DFT results

Compound, Space group, Case, Method, Remark, Result
amorphous Al₂O₃ film on amorphous InGaZnO₄, -, Al atom (bonded to 4 O at 1.75 to 1.99 Å; 3.8 Å from the defect's centre; 2.9 Å into the amorphous Al2O3 from the interface) at an O vacancy with added F (charge +1; 0.9 Å into the amorphous Al2O3 from the interface) in a stack, PBEsol ΔSCF on HSE06 geometries, atoms' shifts narrowly missed their lab check; one small model of the interface; includes a wider rearrangement of the stack; atoms move off their sites; the frozen core made Al's shifts 12% off in test molecules, "Al 2p core-level shift (CLS) referenced to the same atom in the defect-free cell 1.00 eV; Al 2p core-level shift in the initial-state approximation, with respect to the same atom in the absence of the defect 1.03 eV; final-state (screening) contribution to the Al 2p binding energy shift relative to the same atom in the defect-free structure -0.03 eV"
amorphous Al2O3 on amorphous InGaZn4O7, -, Al atom (bonded to 5 O at 1.80 to 1.92 Å; 2.3 Å from the defect's centre; 2.1 Å into the amorphous Al2O3 from the interface) at an O vacancy with added F (charge +1; 2.1 Å into the amorphous Al2O3 from the interface) in a stack, PBEsol ΔSCF on HSE06 geometries, atoms' shifts narrowly missed their lab check; one small model of the interface; the frozen core made Al's shifts 12% off in test molecules, "Al 2p core-level shift (CLS) referenced to the same atom in the defect-free cell 0.54 eV; Al 2p core-level shift in the initial-state approximation, with respect to the same atom in the absence of the defect 0.48 eV; final-state (screening) contribution to the Al 2p binding energy shift relative to the same atom in the defect-free structure 0.06 eV"
alpha-Al2O3, R-3c, "Ca on Al's site next to Cl on O's site, charge 0, atom: Al with 5 O at 1.78 to 2.01 Å and 1 Cl at 2.13 Å, 2.1 Å from the defect", r2SCAN ΔSCF, "such values missed their lab check, which had only other elements", "Al 2p core-level shift (CLS) referenced to the ideal bulk crystal 0.06 eV; initial-state component of the aluminum 2p XPS chemical shift, referenced to the defect-free host 0.17 eV; final-state relaxation contribution to the Al 2p BE shift from the perfect-lattice value -0.11 eV"
Al₂O₃ on (110) In₀.₅Ga₀.₅As, -, "Al atom (bonded to 1 F at 1.79 Å, 3 O at 1.83 to 1.90 Å and 1 As at 2.51 Å; bonded to the added F; 1.6 Å into the amorphous Al2O3 from the interface) at an As dangling bond (backed by two Ga and one In) with added F (charge -2; 0.7 Å into the amorphous Al2O3 from the interface) in a stack", PBEsol ΔSCF on HSE06 geometries, atoms' shifts narrowly missed their lab check; one small model of the interface; the alloy is an ordered stand-in; the passivant doesn't stay bonded at the defect; the defect has rebonded away from its first site; the frozen core made Al's shifts 12% off in test molecules, "ΔBE(Al 2p) vs. the interior mean of defect-free amorphous Al₂O₃ -1.34 eV; Al 2p core-level shift in the initial-state approximation, relative to the average for atoms inside the amorphous Al₂O₃ in the absence of the defect -0.76 eV; final-state relaxation component of the aluminum 2p photoemission shift from the average line inside the amorphous Al₂O₃ before the defect is introduced -0.58 eV"
m-phase HfO₂(001) contacted on both sides by Ti₃AlC(001), -, Al atom (bonded to 1 O at 1.87 Å and 7 Ti at 2.74 to 3.10 Å; 3.2 Å from the defect's centre; in the electrode's outer plane) at La on Ti's site (0.5 Å outside the electrode's outer plane) in a stack, r2SCAN ΔSCF, atoms' shifts narrowly missed their lab check; one small model of the interface; atoms move off their sites; the stack's own moments are left out; the frozen core made Al's shifts 12% off in test molecules, Al 2p core-level shift (CLS) referenced to the same atom in the defect-free cell -0.23 eV
4H-SiC(0001)/Al₂O₃ interface structure, -, Al atom (bonded to 5 O at 1.88 to 2.05 Å; 4.1 Å from the defect's centre; 2.1 Å into the amorphous Al2O3 from the interface at the Si face (0001) of 4H-SiC) at interstitial H (charge +1; 4.0 Å into the amorphous Al2O3 from the interface at the Si face (0001) of 4H-SiC) in a stack, PBEsol ΔSCF on HSE06 geometries, atoms' shifts narrowly missed their lab check; one small model of the interface; the frozen core made Al's shifts 12% off in test molecules, "ΔBE(Al 2p) vs. the interior mean of defect-free amorphous Al₂O₃ 0.78 eV; Al 2p core-level shift in the initial-state approximation, relative to the average for atoms inside the amorphous Al₂O₃ in the absence of the defect 0.94 eV; final-state relaxation component of the aluminum 2p photoemission shift from the average line inside the amorphous Al₂O₃ before the defect is introduced -0.16 eV"
GaN, -, "Al–Sn complex (Al_Ga–Sn_Ga), charge +1, atom: Al with 4 N at 1.87 to 1.91 Å, part of the defect", PBEsol ΔSCF on r2SCAN geometries, "such values missed their lab check, which had only other elements", Al 2p core-level binding energy shift relative to substitutional Al on the Ga site in charge state 0 0.42 eV
AlN, -, "Y–vacancy complex (Y_Al–V_N), charge +3, atom: Al with 4 N at 1.83 to 2.10 Å and 3 Al at 2.60 Å, 2.7 Å from the defect", r2SCAN ΔSCF, "such values missed their lab check, which had only other elements", "Al 2p core-level shift (CLS) referenced to the ideal bulk crystal 1.73 eV; initial-state component of the aluminum 2p XPS chemical shift, referenced to the defect-free host 1.75 eV; final-state relaxation contribution to the Al 2p BE shift from the perfect-lattice value -0.02 eV"
amorphous Al₂O₃ film on amorphous In₃GaZn₂O₈, -, Al atom (bonded to 1 H at 1.67 Å and 3 O at 1.73 to 1.77 Å; bonded to the added H; 0.4 Å into the amorphous Al2O3 from the interface) at an O vacancy with added H (charge +1; 0.8 Å into the amorphous In3GaZn2O8 from the interface) in a stack, HSE06 ΔSCF, atoms' shifts narrowly missed their lab check; one small model of the interface; the frozen core made Al's shifts 12% off in test molecules, ΔBE(Al 2p) vs. the interior mean of defect-free amorphous Al₂O₃ 0.28 eV
amorphous Al₂O₃ film on amorphous InGa₃Zn₂O₈, -, Al atom (bonded to 4 O at 1.71 to 1.86 Å; 1.9 Å from the defect's centre; 0.4 Å into the amorphous InGa3Zn2O8 from the interface) at N on O's site with added H (charge +6; 1.6 Å into the amorphous InGa3Zn2O8 from the interface) in a stack, HSE06 ΔSCF, atoms' shifts narrowly missed their lab check; one small model of the interface; includes a wider rearrangement of the stack; an unsure alignment; the frozen core made Al's shifts 12% off in test molecules, Al 2p core-level shift (CLS) referenced to the same atom in the defect-free cell 1.41 eV
rhombohedral LaAlO₃, R3̄c, "N–N complex (N_O–N_O), charge 0, atom: Al with 4 O at 1.81 to 1.97 Å and 2 N at 1.86 to 1.89 Å, 1.9 Å from the defect", r2SCAN ΔSCF, "such values missed their lab check, which had only other elements", "Al 2p core-level shift (CLS) referenced to the ideal bulk crystal -0.82 eV; initial-state component of the aluminum 2p XPS chemical shift, referenced to the defect-free host -0.66 eV; final-state relaxation contribution to the Al 2p BE shift from the perfect-lattice value -0.16 eV"
amorphous ZrO2 on amorphous Al2O3, -, Al atom (bonded to 4 O at 1.72 to 2.08 Å; 1.8 Å from the defect's centre; 1.6 Å into the amorphous Al2O3 from the interface) at an O vacancy (charge 0; 2.0 Å into the amorphous Al2O3 from the interface) in a stack, PBEsol ΔSCF on HSE06 geometries, atoms' shifts narrowly missed their lab check; one small model of the interface; the frozen core made Al's shifts 12% off in test molecules, "Al 2p core-level shift (CLS) referenced to the same atom in the defect-free cell -0.68 eV; Al 2p core-level shift in the initial-state approximation, with respect to the same atom in the absence of the defect -0.24 eV; final-state (screening) contribution to the Al 2p binding energy shift relative to the same atom in the defect-free structure -0.44 eV"